First-principles data

bare β-Si$_3$N$_4$ (0001) surface, N atom (bonded to 2 C and Si, and to Si of the surface; one of 2 alike) of intact adsorbed SiH(NMe2)3, surface coverage 0.67 nm⁻² by HSE06 ΔSCF on r2SCAN+rVV10 geometries (remark: its lab check passed, but had no case like this; the surface is metastable, as it has a lower form; at best metastable, as a reacted form is lower) -> N 1s BE (vs. E$_{vac}$ of the adsorbate-free surface, one-point calibration to experiment) 405.92 eV, ΔE$_B$(N 1s) relative to the substrate line 3.26 eV